Simulation summary

cubic CuAl5Se8 [F-43m] by r²SCAN -> computed band-gap energy 1.1 eV
orthorhombic NaBaAlF6 [Pna21] by HSE -> computed band-gap energy 9.5 eV
trigonal RbNaCeBr6 [P-31c] by HSE -> computed band-gap energy 2.7 eV
Fr2TlLuF6 [Fm-3m] by r²SCAN -> computed band-gap energy 5.2 eV